Computed values

scheelite lutetium orthovanadate, (001)-oriented surface, 5.5 Å thick | DFT-PBEsol | electron affinity (EA): 4.49 eV
TiHfTeSe3, isolated sheet | AM05 (remark: doubtful) | vacuum work function: 5.13 eV
Cd3SeS2 in Imm2, (100) surface, 4.2 Å film | DFT-r2SCAN | valence band maximum below the vacuum level: 6.14 eV
BiBaNa in P-62m, (10-10)-oriented surface, 14.8 Å thick | DFT-PBEsol | surface formation energy: 0.56 J m⁻²
Ni3Co2 in Immm, (001)-oriented surface, 12.2 Å thick | DFT (LDA) (remark: doubtful: it includes the strain energy of another functional's geometry) | surface formation energy: 3.66 J m⁻²
ordered Ge0.125Sn0.875 in P-43m, In-on-Ge substitution (In_Ge), 1 out of 4 | DFT-PBE | density of states N(E) averaged over approximately EF ± 0.4 eV: 0.143 states/eV per atom
WSSe in P3m1, isolated sheet, number of layers: 1 | r2SCAN+D3(BJ) (remark: doubtful) | electron affinity (EA): 4.12 eV
AuPt in R-3m, (10-10)-oriented surface, 4.1 Å thick | DFT-PBE (remark: doubtful: it includes the strain energy of another functional's geometry) | surface formation energy: 1.23 J m⁻²